Calculated properties

- water molecule taken up intact or as two OH groups by an amorphous oxide of indium, gallium and zinc in the atomic ratio 3:2:1, at a site beside a void where it rests at charge 0 as two hydroxyls, with O bonded to In at 2.11 Å, In at 2.14 Å, and O bonded to Zn at 1.99 Å, In at 2.06 Å: HISS (remark: a learned potential made the glass; not checked against measurements, and a related check on crystals missed; one site in one model) energy of the dissociated state (two OH groups) relative to the molecular state -0.40 eV
- diamond cubic Si in Fd-3m, Al on Si's site next to Au on Si's site, charge +1, spin 1/2, about Cs symmetry, nucleus: Si with 3 Si at 2.33 to 2.37 Å and 1 Au at 2.45 Å, 4.12 Å from the atom with the most spin, mean of 2 alike: r2SCAN on HSE06 geometries (remark: rough, as it's sensitive to the k-mesh; the isotropic part lacks core polarization) isotropic HFCC of ²⁹Si -16.3 MHz, A_dip(²⁹Si) (A∥ = A_iso + 2A_dip) -8.39 MHz
- CH2N on the Si-terminated (110) surface of Mo3Si: rev-vdW-DF2 (remark: this method missed its lab check) formation energy E_f with respect to gaseous CH4, NH3 and H2 0.97 eV
- Si0.5Ge0.5(100)-(2×1) slab with one H adsorbed on each atom of the surface dimers, reaction Ru(tmm)(CO)3 → Ru(tmm)(CO)2* + CO (Ru(tmm)(CO)3 = tricarbonyl(trimethylenemethane)ruthenium), 1.22 nm² supercell: optB88-vdW//r2SCAN+rVV10 (remark: not checked against measurements; one random arrangement of the alloy) reaction energy from the separated reactants to the adsorbed products 0.21 eV, E(separated products) − E(separated reactants) 0.41 eV, ΔE_des (gaseous product) 0.20 eV
- missing O atom with H added, near the boundary of amorphous SiO2 on amorphous InGaZnO4 (model 2), in the amorphous SiO2, 0.4 Å away from interface 1: r²SCAN (remark: one site in one model; includes a wider rearrangement of the stack; the passivant doesn't stay bonded at the defect; an unsure charge correction; its depth differs with its charge; not checked against measurements) passivation reaction energy at the midgap Fermi level of amorphous InGaZnO4, chemical potential set by H2 molecules (negative if exothermic) -2.13 eV
- the reaction SiH3Br* → SiH2Br* + H* on Mo(110): rev-vdW-DF2 (remark: this method missed its lab check; it probably has a faster way to split; no saddle was found on the path) peak energy of the proposed reaction pathway with respect to the adsorbed reactant 0.00 eV, maximum energy along the proposed reaction path, relative to the gas-phase reactant -2.54 eV
- B at the [1-10]-tilt Σ11 (113) symmetric grain boundary in fcc Rh, interstitial solute, areal density 2.78 nm⁻²: r2SCAN + Landauer transport (remark: this method missed its lab check on pure metals' clean boundaries; may not be converged) ΔRA relative to the clean boundary 0.031 fΩ m², areal resistance 0.225 fΩ m², average probability of electron reflection 34.6 %, Landauer conductance per unit area 1.543 ×10¹⁵ S/m²
- B4 ZnO, defect pair of a substitutional Si impurity at the Zn site and a missing Zn atom (Si_Zn–V_Zn), charge +2, spin 1, about Cs symmetry, nucleus: O with 3 Zn at 2.00 to 2.01 Å, with the most spin, mean of 2 alike: PBEsol on HSE06 geometries a_iso(¹⁷O) -8.92 MHz, b(¹⁷O) in A∥ = a + 2b -29.0 MHz, CQ(¹⁷O) -3.24 MHz, net unpaired spin inside the atomic Voronoi polyhedron 0.432 electrons
- In-Ga-Zn oxide (amorphous, 2:3:1 metal atomic ratio), O atom (bonded to 1 In and 2 Ga; 2.77 Å from the defect) at an O vacancy holding one H (charge -1; as H on metal; the missing O was bonded to 2 In and 1 Ga; nearest metals Ga at 1.8 Å, In at 2.2 Å, In at 2.2 Å, Ga at 3.4 Å and In at 3.5 Å): LAK on r2SCAN geometries (remark: such values missed their lab check; a learned potential made the glass; it may ionize in a larger cell; metals trap two of the electrons, and in HSE06 such forms are almost never as stable as charge +1; includes a lasting rearrangement of the glass) C_Q(¹⁷O) 4.54 MHz
- CuAl2 in #140, missing Al atom (V_Al): r²SCAN (remark: this method missed its lab check on diffusion in compounds) effective energy of formation of the defect at 300 °C, stoichiometric crystal 1.22 eV
- gas-phase reaction Ge(NiPr2)4 → GeH(NiPr2)3 + iPrN=CMe2: transition-state theory on ωB97M-V//PBE0-D3(BJ) (remark: not checked against measurements) log10(k∞/s⁻¹) at 200 °C -16.9, log10(k∞/s⁻¹) at 300 °C -11.6, log10(k∞/s⁻¹) at 400 °C -7.9
- SiH2SiH2(ads) → 2 SiH2(ads) on TaSi2(10-12) with Si termination: harmonic transition-state theory on r2SCAN+rVV10//rev-vdW-DF2 (remark: the same calculation in rev-vdW-DF2 missed its lab check on barriers; an adsorbate has partly split) log10 kf(200 °C) in s⁻¹ 10.3, log10 kf(300 °C) in s⁻¹ 10.6, log10 kf(400 °C) in s⁻¹ 10.9
- transition state for gas-phase oxidative addition of HI to Ni(CO)3 to give NiHI(CO)3, 2-step reaction in the singlet state, step 2: ωB97X-D3(BJ) magnitude of the imaginary vibrational frequency 252 1/cm, q_Hirshfeld (first reactant fragment) 0.33 e
- gaseous tetrakis(diethylamido)hafnium (Hf(NEt2)4), C atom (bonded to 3 H and C; one of 8 alike), free molecule: RPBE ΔSCF on r2SCAN+rVV10 geometries (remark: its lab check passed, but lacked some of these elements) C 1s core ionization energy (vacuum-level reference, calibrated using one measured peak) 289.91 eV, C 1s BE shift from C with 4 bonded H neighbors in CH4 vapor -0.93 eV
- the gas-phase silylation Cu(P(CH3)3)Cp + SiH4 → Cu(P(CH3)3)(SiH3) + CpH: transition-state theory with Eckart tunneling on r2SCAN-D4//ωB97X-D3(BJ) (remark: not checked against measurements) decadic logarithm of the reaction rate constant in cm³ per molecule per second at 100 °C in the high-pressure limit -26.2, decadic logarithm of the reaction rate constant in cm³ per molecule per second at 200 °C in the high-pressure limit -23.5, decadic logarithm of the reaction rate constant in cm³ per molecule per second at 300 °C in the high-pressure limit -21.7, decadic logarithm of the reaction rate constant in cm³ per molecule per second at 400 °C in the high-pressure limit -20.3
- amorphous In-Zn oxide (In:Zn = 1:2), In atom (neighbours O at 2.10, 2.16, 2.16, 2.22, 2.30 and 2.56 Å; nearest metal Zn at 3.06 Å; 4.36 Å from the defect) at interstitial H (charge 0; as H on metal; nearest metals Zn at 1.7 Å, In at 2.4 Å, Zn at 2.8 Å, In at 2.9 Å and Zn at 3.1 Å): LAK on r2SCAN geometries (remark: a learned potential made the glass; the structure isn't a minimum in HSE06; this form is never the stable one in HSE06) spin-up minus spin-down s-electron count in the atomic PAW sphere -0.003 electrons, np↑ − np↓ within the atomic PAW sphere -0.001 electrons, l = 2 spin population in the atom's PAW augmentation sphere 0.001 electrons
- O atom loss from gaseous CrOF to form CrF: B2GP-PLYP-D3(BJ)//ωB97X-D3(BJ) (remark: not checked against measurements; spin-contaminated) bond strength (BDE, 0 K) 4.86 eV
- Al2O3 on GaN(0001), mean line of the regular Ga atoms inside the GaN in a stack: PBEsol ΔSCF on HSE06 geometries (remark: one small model of the interface; the glass has partly ordered) EB(Ga 2p, solid, from GaN VBM) − EB(Ga 2p, GaCl3 gas, from E_vac) -10.21 eV
- the reaction N(CH3)2* → CH3NCH2* + H* on Si-terminated NiSi2(111): optB88-vdW//rev-vdW-DF2 (remark: the same calculation in rev-vdW-DF2 missed its lab check) activation barrier relative to the adsorbed reactant 0.99 eV
- O at an interstitial site in amorphous In-Ga oxide (In:Ga = 1:2 at. ratio), peroxo site, q = 0 geometry: d(O–Ga) = 1.93 Å, d(O–In) = 2.58 Å, d(O′–In) = 2.09 and 2.22 Å: HSE (remark: a learned potential made the glass; not checked against measurements, and a related check on crystals missed; one site in one model) (0/2-) charge transition level above the VBM 1.74 eV
- In-Ga-Zn oxide (amorphous, 3:1:1 metal atomic ratio), 14 Ga atoms, quenched, defect-free, sample ID 1: HSE06 on r2SCAN geometries (remark: such values missed their lab check; a learned potential made the glass) all-site mean magnitude of C_Q (eQV_zz/h) for ⁷¹Ga 17.7 MHz, average magnitude of C_Q(⁷¹Ga) for the 6 Ga atoms bonded to 4 O 16.8 MHz, average magnitude of C_Q(⁷¹Ga) for the 7 Ga atoms bonded to 5 O 17.1 MHz
- the gas-phase dissociation BMe2(NH2) → BMe2 + NH2: B2GP-PLYP-D3(BJ)//ωB97X-D3(BJ) (remark: not checked against measurements) bond strength (BDE, 0 K) 5.76 eV
- the gas-phase reaction OCHNCO → NHCO + CO: PBE0-D3(BJ) ν‡ (magnitude of the imaginary frequency) 1394 1/cm, C-H bond length in the transition state (breaking bond) 1.123 Å, C-N bond length in the transition state (breaking bond) 2.073 Å, N···H distance in the TS geometry (bond making) 1.569 Å
- In-Ga-Zn oxide (amorphous, 1:2:1 metal atomic ratio), Ga atom (bonded to 4 O; 3.02 Å from the defect) at interstitial H (charge +1; as a hydroxyl; nearest metals In at 2.5 Å, Ga at 2.5 Å, In at 2.6 Å, Ga at 3.0 Å and Ga at 3.0 Å): LAK on r2SCAN geometries (remark: such values missed their lab check; a learned potential made the glass; includes a lasting rearrangement of the glass) ⁷¹Ga QCC (C_Q) 13.2 MHz